r2SCAN+rVV10 predicts that Mo₅Sb₄ (space group I4/m, No. 87) has a calculated energy gap of 0.00 eV.
r²SCAN predicts that Zn₁₂Mg₄TeS₁₅ (space group R3m, No. 160) has a volume of 20.8 Å³ per atom.